Simulation summary

r2SCAN run on Ca3GaN3 in P63/m, at 600 K finished: grain-interior phonon thermal conductivity parallel to a at 100 nm grain size = 2.6 W/m·K, b-axis κ_ph within one 100 nm crystallite = 2.6 W/m·K, κ_L along c in a single 100 nm grain = 2.9 W/m·K
r²SCAN+rVV10 run on C2H8CaO6P2 in C2/c finished: vibrational Helmholtz energy A_vib at 50 K = 181 meV atom⁻¹, vibrational Helmholtz energy A_vib at 100 K = 180 meV atom⁻¹, vibrational Helmholtz energy A_vib at 200 K = 173 meV atom⁻¹, vibrational Helmholtz energy A_vib at 298 K = 162 meV atom⁻¹, vibrational Helmholtz energy A_vib at 600 K = 106 meV atom⁻¹, vibrational Helmholtz energy A_vib at 1000 K = -10 meV atom⁻¹
PBEsol+SOC run on Heusler ScNi₂Sn finished: temperature coefficient of resistance (TCR) at room temperature = 0.35 % per K, 77 K resistivity = 8.0 μΩ cm, resistivity of a 8 nm nanowire along the most favorable of the three axes at room temperature = 51 μΩ cm, electronic mean free path λ at room temperature weighted by contribution to the current = 3.4 nm, Drude relaxation time at room temperature = 7.7 fs, electronic thermal conductivity from the Wiedemann–Franz law at room temperature = 18 W/m·K
r2SCAN run on BaZrF6 in Cmme finished: heat of formation = -4.2 eV atom⁻¹
r2SCAN run on CuAlCr₄Se₈ in F-43m, absolute temperature 300 K finished: lattice thermal conductivity = 9.7 W/m·K, phonon thermal conductivity of the isotopically pure crystal = 9.9 W/m·K, phonon thermal conductivity κ_ph in grains of size 100 nm = 4.3 W/m·K, thermal diffusivity of the lattice = 5.2 mm²/s, isochoric heat capacity per unit volume = 1.86 MJ/(m³ K), anharmonic phonon line width in % of frequency (heat-capacity-weighted average) = 0.80
HSE06+SOC run on MgZnTe2 in Pmn21, holes finished: largest ratio of power factor to scattering time at room temperature = 5.9 ×10¹⁰ W/(m K² s), largest ratio of power factor to scattering time at 600 K = 17 ×10¹⁰ W/(m K² s), largest ratio of power factor to scattering time at 900 K = 29 ×10¹⁰ W/(m K² s)
r2SCAN run on YNi₃Ga₂ in P6/mmm finished: rms thermal displacement of Y atoms parallel to c at 298 K = 0.123 angstrom, 298 K rms displacement ⟨u_⊥c²⟩^(1/2) of yttrium atoms = 0.081 angstrom, rms thermal displacement of Ni atoms parallel to c at 298 K = 0.078 angstrom, 298 K rms displacement ⟨u_⊥c²⟩^(1/2) of nickel atoms = 0.078 angstrom, rms thermal displacement of Ga atoms parallel to c at 298 K = 0.066 angstrom, 298 K rms displacement ⟨u_⊥c²⟩^(1/2) of gallium atoms = 0.087 angstrom
r²SCAN+rVV10 run on CdAlSbS in R3m finished: rms thermal displacement of S atoms parallel to c at 298 K = 0.101 angstrom, 298 K rms displacement ⟨u_⊥c²⟩^(1/2) of sulfur atoms = 0.114 angstrom
r²SCAN+SOC run on KC₆O₃NH₂Cl₂ in P-1, n-type carriers (remark: The undoped crystal's own electrons and holes change the coefficient by 10 μV/K or more up to 10¹⁸ per cm³ at 900 K, and the second set's often at heavier doping and lower temperature too. Those values hang on the gap, and on giving electrons and holes the same relaxation time. r2SCAN usually makes a gap too narrow. HSE06 gives these bands a gap of 2.19 eV; The electrons are so heavy that they may hop rather than move in bands, which the calculation assumes) finished: largest ratio of power factor to scattering time at room temperature = 2.9 ×10¹⁰ W/(m K² s), largest ratio of power factor to scattering time at 600 K = 2.5 ×10¹⁰ W/(m K² s), largest ratio of power factor to scattering time at 900 K = 1.9 ×10¹⁰ W/(m K² s)
r2SCAN run on Hf2Al3C4 in P63/mmc finished: pressure coefficient of the highest-frequency mode = 4.5 cm-1/GPa, −∂ln ν/∂ln V for the topmost phonon mode = 1.15, lowest Grüneisen parameter among modes from 50 cm-1 upward = 1.1, bulk modulus of elasticity = 206 GPa
r2SCAN run on Ti₄SiN₃ in P6₃/mmc (remark: without LO-TO splitting) finished: highest phonon wavenumber at q = 0 (without LO–TO splitting) = 580 cm^-1
PBEsol+SOC run on HfTaN in P4/nmm finished: critical temperature for superconductivity with Coulomb parameter μ* = 0.10 = 2.5 K, critical temperature for superconductivity with Coulomb parameter μ* = 0.16 = 0.79 K